Computed values

magnesium oxide, sodium replacing magnesium, charge 0, spin 1/2, about Cs symmetry, nucleus: Mg with 6 O at 2.02 to 2.13 Å, 2.13 Å from the atom with the most spin / HSE (remark: HSE06, which gave the structure, may spread the hole too far; its structure isn't quite that of the measured centre; the isotropic part lacks core polarization) / isotropic part of the ²⁵Mg hyperfine tensor: 7.07 MHz / b(²⁵Mg) = (A∥ − a)/2: -0.66 MHz